Computed values

Crystal	Symmetry	Case	Functional	Remark	Result
Sr2CdAs2	Cmc21	-	r2SCAN+SOC	The undoped crystal's own electrons and holes change the coefficient by 10 μV/K or more up to 10¹⁸ per cm³ at 900 K, and the second set's often at heavier doping and lower temperature too. Those values hang on the gap, and on giving electrons and holes the same relaxation time. r2SCAN usually makes a gap too narrow. HSE06 gives these bands a gap of 1.19 eV	ratio of a-axis electrical conductivity to relaxation time at 600 K without doping 0.00022 ×10¹⁸ per Ω m s; ratio of a-axis electrical conductivity to relaxation time at 900 K without doping 0.0099 ×10¹⁸ per Ω m s; undoped electrical conductivity over relaxation time along the b axis at 600 K 0.00022 ×10¹⁸ per Ω m s; undoped electrical conductivity over relaxation time along the b axis at 900 K 0.0095 ×10¹⁸ per Ω m s; intrinsic electrical conductivity in the c direction divided by the relaxation time at 600 K 0.00020 ×10¹⁸ per Ω m s; intrinsic electrical conductivity in the c direction divided by the relaxation time at 900 K 0.0090 ×10¹⁸ per Ω m s
indium beta-alumina (Al11InO17)	-	holes	HSE06+SOC	-	thermopower S with 1e+18 carriers/cm³ at 300 K 710 μV K⁻¹; thermopower S with 1e+19 carriers/cm³ at 300 K 511 μV K⁻¹; thermopower S with 1e+20 carriers/cm³ at 300 K 313 μV K⁻¹; thermopower S with 1e+21 carriers/cm³ at 300 K 118 μV K⁻¹